Calculated properties

| Compound | Space group | Case | Functional | Result |
|---|---|---|---|---|
| LaPtPd2Ga2 | Cmmm | biaxially strained by -3.6% in the (010) plane | HSE | electronic DOS in a window of about ±0.2 eV centered on the Fermi energy 0.379 states/eV per atom |
| Sc4Hf2TlIn | P4/mmm | +1.5% (001) biaxial strain, out-of-plane dimension fixed | HSE12s | electronic DOS in a window of about ±0.4 eV centered on the Fermi energy 0.835 states/eV per atom; strain energy 5.034 meV/atom; average in-plane stress (tensile positive) 2.265 GPa |
| RbNaLiNiO2 | I-4m2 | - | r²SCAN | mean atomic volume 15 Å³/atom |
| Sn6GeSi5 | P3m1 | +1.5% biaxial strain in the (11-20) plane, other dimensions held | r²SCAN | strain energy 5.389 meV/atom; average in-plane stress (tensile positive) 2.122 GPa |